Q: What does HSE06 on r2SCAN geometries give for an In atom (neighbours O at 2.04, 2.12, 2.22, 2.28 and 2.48 Å; nearest metal Ga at 2.99 Å; 2.04 Å from the defect) with the most spin in its sphere at an O vacancy (charge +1; the missing O was bonded to 2 In and 2 Zn; nearest metals Zn at 1.8 Å, In at 2.0 Å, Zn at 2.1 Å, In at 2.4 Å and Ga at 3.4 Å) in a-InGaZnO$_{4}$ (cooling rate 270 K/ps) (remark: a learned potential made the glass; it may ionize in a larger cell; this form is never the stable one in HSE06)?
A: The net s spin on the atom (in its PAW sphere) is 0.090 electrons, the net p spin on the atom (in its PAW sphere) is 0.047 electrons and the net d spin on the atom (in its PAW sphere) is 0.007 electrons.